Computed values

* Ta3NbVN5 in P3m1: HSE06 density of states within about 0.2 eV of the Fermi level 0.030 states/eV per atom
* Li3SbS4 in P-43m, +1% biaxial strain in (001), no Poisson relaxation: HISS theoretical band gap 2.8 eV